Computed values

Calculations on cesium iodide (Fm-3m) with HSE06 hybrid DFT yield a calculated bandgap energy of 4.99 eV. In experiments on CsI (Pm-3m), the band gap is 6.0 eV (approximate, undoped).
With HSE06 hybrid DFT, we obtain for Br4SeW (Cm) a calculated bandgap energy of 1.23 eV.
Calculations on thallium tetrachlorogallate (I4_1/a) with HSE06 hybrid DFT yield a calculated bandgap energy of 5.11 eV.
With HSE06 hybrid DFT, we obtain for Cs3InP2 (C2/m) a calculated bandgap energy of 1.40 eV.
With HSE06 hybrid DFT, we obtain for Au2I5Li3 (C222) a calculated bandgap energy of 3.08 eV.
With r2SCAN meta-GGA, we obtain for In2Mg2Pd (P4mm) a calculated bandgap energy of 0.00 eV.
Calculations on defect chalcopyrite CdGa2S4 (I-4) with DD-RSH-CAM with spin-orbit coupling yield a calculated bandgap energy of 3.92 eV. When it is measured, the band gap is 3.44 eV (defect chalcopyrite, 298 K).
Calculations on BiO4Pa (P4/mmm) with HSE06 hybrid DFT yield a calculated bandgap energy of 2.91 eV.